Calculated properties

r²SCAN+rVV10 gives zircon-type gadolinium orthovanadate a crystallographic density Dx of 5.53 g/cm³, a signed distance to the hull of all other phases (positive above) of -211 meV atom⁻¹ and a crystal binding energy relative to isolated atoms of 6.73 eV per atom. In the lab, it shows a density of 5.47 g/cm³ (single crystal). r2SCAN meta-GGA predicts that orthorhombic CeIrAl4 (Cmcm) has a crystallographic density Dx of 6.46 g/cm³, a signed distance to the hull of all other phases (positive above) of 76 meV atom⁻¹, a crystal binding energy relative to isolated atoms of 4.96 eV per atom and a total DOS at the Fermi energy of 0.49 per eV per atom. DFT (PBE) gives monoclinic Ca2MgWO6 (calcium magnesium tungstate) (P2_1/c) a crystallographic density Dx of 5.37 g/cm³, a signed distance to the hull of all other phases (positive above) of -15 meV atom⁻¹ and a crystal binding energy relative to isolated atoms of 6.00 eV per atom. rev-vdW-DF2 predicts that orthorhombic Cs2NaGaP2 (Ibam) has a crystallographic density Dx of 4.03 g/cm³. As measured, Cs2NaGaP2 (phase not stated) has a density of 4.01 g/cm³ (orthorhombic, X-ray density).